Computed values

## TiAlN2 (P4/mmm)
MACE-MPA-0 (machine-learned potential) results
single-crystal elastic constant C44: 168.5 GPa
Poisson's ratio (Voigt–Reuss–Hill average): 0.248
longitudinal wave velocity of the polycrystalline aggregate: 9.568 km/s
S-wave velocity of the polycrystalline material: 5.536 km/s
Debye temperature from elastic constants: 874.5 K

## CsCl-type ScCu
DFT (LDA) results
single-crystal elastic constant C44: 55.54 GPa
Poisson's ratio (Voigt–Reuss–Hill average): 0.320
longitudinal wave velocity of the polycrystalline aggregate: 5.423 km/s
S-wave velocity of the polycrystalline material: 2.789 km/s
Debye temperature from elastic constants: 369.4 K